Calculated properties

With harmonic transition-state theory on r²SCAN+rVV10//rev-vdW-DF2, we obtain for the reaction CH₂NC(CH₃)NC* + O* → CHNC(CH₃)NC* + OH* on the Ru(0001) surface (remark: the same calculation in rev-vdW-DF2 missed its lab check on barriers) a common logarithm of the rate constant of the forward reaction in s⁻¹ per site, at 200 °C and unit coverages of -1.1, a common logarithm of the rate constant of the forward reaction in s⁻¹ per site, at 300 °C and unit coverages of 1.4, a common logarithm of the rate constant of the forward reaction in s⁻¹ per site, at 400 °C and unit coverages of 3.1 and a common logarithm of the rate constant of the back reaction in s⁻¹ per site, at 300 °C and unit coverages of 4.4.

Calculations on a single Ru adatom at a densely packed step edge of Ta(110) with transition-state theory on r²SCAN+rVV10 with PBEsol's prefactor (remark: this method missed its lab check on barriers; the program warned about an electronic state; the slab's magnetism may be an artefact; the prefactor is assumed, and may be tenfold off) yield a rate constant k(25 °C) per path for descent of the step by the exchange mechanism of 0.19 s⁻¹, a rate constant k(100 °C) per path for descent of the step by the exchange mechanism of 75 s⁻¹, a rate constant k(250 °C) per path for descent of the step by the exchange mechanism of 68000 s⁻¹ and a rate constant k(400 °C) per path for descent of the step by the exchange mechanism of 3e+06 s⁻¹.